Computed values

Q: What does r2SCAN+rVV10 give for an α-In2Se3-type monolayer of Al2O3 (lowest form kept from a search in a 3×1 cell, on the polar form's lattice, space group Cm) (remark: not checked against measurements; only roughly relaxed, and may have returned to the polar or another known form)?
A: The E − E_polar is -203.00 meV per 5-atom cell, the magnitude of the dipole potential step across it is 1.21 V and the vertical centre-to-centre distance between the highest and lowest atoms is 5.32 Å.

Q: What does r2SCAN+rVV10 give for α-In2Se3-type AlInSeTe2 monolayer, atomic planes Te/Al/Se/In/Te from bottom to top (energy zero: polar form, fourfold metal down, structure: AbCaB, sixfold metals, middle anion centred, lattice of the polar form) (remark: not checked against measurements)?
A: The E − E_polar is 671.08 meV per 5-atom cell.

Task: estimate the r2SCAN result for α-In2Se3-type GaInSeTe2 monolayer, atomic planes Te/Ga/Se/In/Te from bottom to top (reversed state with the fourfold cation uppermost, in-plane lattice held at the polar value, polar state having the fourfold cation beneath) (remark: not checked against measurements; the gap closes away from the polar form, so it's sensitive to the k-mesh; the reversed form is unstable).
Answer: E − E_polar 554.50 meV per 5-atom cell

Task: estimate the r2SCAN result for an α-In2Se3-type monolayer of Al2Se3 (in a form with sixfold metals and the middle anion centred (AbCaB), on the polar form's lattice) (remark: not checked against measurements).
Answer: E − E_polar 333.39 meV per 5-atom cell

Task: estimate the r2SCAN result for α-In2Se3-type AlGaSSe2 monolayer, atomic planes Se/Al/S/Ga/Se from bottom to top (reversed state with the fourfold cation uppermost, in-plane lattice held at the polar value, polar state having the fourfold cation beneath) (remark: not checked against measurements; the polar form is unstable).
Answer: E − E_polar -303.40 meV per 5-atom cell and ΔV (vacuum above minus vacuum below) 1.940 V

Q: What does PBEsol give for an α-In2Se3-type In2S2Se monolayer ordered S-In-Se-In-S upward (in a form with sixfold metals and the middle anion centred (AbCaB), on its own relaxed lattice) (remark: not checked against measurements)?
A: The E − E_polar is -85.31 meV per 5-atom cell.

Q: What does r2SCAN+rVV10 give for an α-In2Se3-type Ga2Se2Te monolayer ordered Se-Ga-Te-Ga-Se upward (in a form with sixfold metals and the middle anion centred (AbCaB), on its own relaxed lattice) (remark: not checked against measurements; rough, as the gap is nearly or fully closed; the gap closes away from the polar form, so it's sensitive to the k-mesh; the polar form is unstable)?
A: The E − E_polar is 133.22 meV per 5-atom cell.